Computed values

[PBEsol] Y2C2IBr, sheet: DOS within ~0.4 eV of E_F = 0.246 states/eV per atom, enthalpy of mixing from the two-dimensional end members YCI and YCBr of the same structure type = 0.681 meV per atom
[rVV10] WZrS2Te2 (space group P-6m2), Se substituting for Te, 1 in 8: DOS within ~0.4 eV of E_F = 0.517 states/eV per atom
[LDA] yuanjiangite (AuSn), Bi-for-Sn substitution (BiSn), site fraction 1/16 (remark: doubtful): DOS within ~0.4 eV of E_F = 0.327 states/eV per atom
[AM05] WSiC2 (space group R3m): DOS within ~0.4 eV of E_F = 0.413 states/eV per atom
[PBEsol] NbMoCN (space group P3m1), Sb-for-Mo substitution (SbMo), x_Sb = 25%: DOS within ~0.4 eV of E_F = 0.432 states/eV per atom
[PBEsol] Ba2Cu2PSb (space group P-6m2), Sn substituting for Sb, 1 in 4: DOS within ~0.4 eV of E_F = 0.273 states/eV per atom
[rev-vdW-DF2] TaMoS2Se2 (space group P3m1), P-for-S substitution (PS) (next to 3 Ta), site fraction 1/8: DOS within ~0.4 eV of E_F = 0.365 states/eV per atom
[r2SCAN] Cu3Au-type PtNi3, neutral interstitial B atom (B_i), supercell of 32 atoms: DOS within ~0.4 eV of E_F = 1.112 states/eV per atom, spin polarization P close to the Fermi level = -68.55 %, total spin moment per cell = 21.46 Bohr magnetons, highest spin moment of any atom = 0.947 Bohr magnetons
[LDA] ZrSnTe4 (space group P-3m1), Bi substituting for Te (next to 3 Zr), 25% Bi: DOS within ~0.4 eV of E_F = 0.592 states/eV per atom
[SCAN] Sn3Si5 (space group P3m1): DOS within ~0.4 eV of E_F = 0.179 states/eV per atom
[PBEsol] marcasite-type NiAs2, Al-for-Ni substitution (AlNi), x_Al = 12.5%: DOS within ~0.4 eV of E_F = 0.365 states/eV per atom
[PBEsol] Ge7C (space group P-43m): DOS within ~0.4 eV of E_F = 0.127 states/eV per atom, mixing energy relative to C and Ge in the Fd-3m structure = 306.9 meV per atom
[r2SCAN] ordered Hf0.5Ti0.5N (space group P4/mmm), P-for-N substitution (PN) (next to 2 Hf and 4 Ti), x_P = 25%: DOS within ~0.4 eV of E_F = 0.473 states/eV per atom
[PBEsol] CrNbO4 (space group I-4m2), N-for-O substitution (NO) (next to 1 Cr and 2 Nb), x_N = 12.5%: DOS within ~0.4 eV of E_F = 0.358 states/eV per atom, spin polarization P close to the Fermi level = 98.51 %, total spin moment per cell = 5 Bohr magnetons, highest spin moment of any atom = 2.414 Bohr magnetons
[PBEsol] Ag3In4 (space group Amm2), Cd substituting for In (11-fold site), 12.5% Cd (remark: doubtful): DOS within ~0.4 eV of E_F = 0.317 states/eV per atom
[SCAN] TiNbCN (space group P3m1): DOS within ~0.4 eV of E_F = 0.265 states/eV per atom